First-principles data

formula  system  functional  remark  log10 of the zero-point-corrected reverse rate per second (at 125 °C)  log10 of the zero-point-corrected reverse rate per second (at 400 °C)
regular O atom near the interface of HfO2/SiO2 on Si(001)  1.0 Å into the amorphous SiO2 from interface 1, the upper (001) face of Si against SiO2, total charge +1, reaction: H in a bond of the channel → H on the interface's O  r²SCAN + transition-state theory with a kT/h prefactor  one path at one site in one model; not checked against measurements  1.1  6.1
silicon dangling bond with back bonds to two oxygen atoms and one silicon atom near the interface of SiO₂ with Si₀.₇₅Ge₀.₂₅(110) strained to match the silicon lattice  1.4 Å into the amorphous SiO2 from interface 1, total charge 0, reaction: Si-H + H2O → Si-OH + H2  HISS + transition-state theory with a kT/h prefactor  one path at one site in one model; the products have a lower arrangement; not checked against measurements  -11.9  -1.5
(110) silicon with a SiO₂ overlayer  Si dangling bond (backed by three Si, a centre of the Pb family) near the interface, 0.7 Å into the Si from interface 2, total charge 0, reaction: Si• + HF → Si-F + H  r²SCAN+rVV10 + transition-state theory with a kT/h prefactor  one path at one site in one model; the released atom ends up bonded, not free; an end point may not be fully relaxed; more than one step, with one saddle converged; not checked against measurements  1.2  6.2